Simulation summary

V_O near the Al2O3/Al0.25Ga0.75N(0001) interface, 2.9 Å into the amorphous Al2O3 from interface 2, the N face, (000-1), of Al0.25Ga0.75N against Al2O3, at a site bonded to 3 Al / TASK (remark: one site in one model; a metastable level in HSE06; the same calculation in HSE06 missed its lab check) / transition level above valence band of Al0.25Ga0.75N (+1/0) 1.32 eV
N vacancy near the Si3N4/Al0.25Ga0.75N interface, polar faces of Al0.25Ga0.75N, 1.2 Å into the amorphous Si3N4 from interface 1, the metal face, (0001), of Al0.25Ga0.75N against Si3N4, at a site bonded to 1 Ga + 2 Si / TASK (remark: one site in one model; a metastable level in HSE06; the glass itself may hold the carrier; the same calculation in HSE06 missed its lab check) / transition level above valence band of Al0.25Ga0.75N (+3/+2) 0.81 eV